First-principles data

Task: estimate the PBE+D3(BJ) result for ordered Hf$_{0.5}$Zr$_{0.5}$S$_2$ (C2/m).
Answer: volume 21.7 Å³ per atom

Task: estimate the PET-MAD-S 1.6+D3(BJ) (machine-learned potential) result for the point defect V$_\text{Se}^{0}$ in antifluorite K$_2$Se (24-atom simulation cell, Se-rich chemical potentials).
Answer: defect formation energy 4.83 eV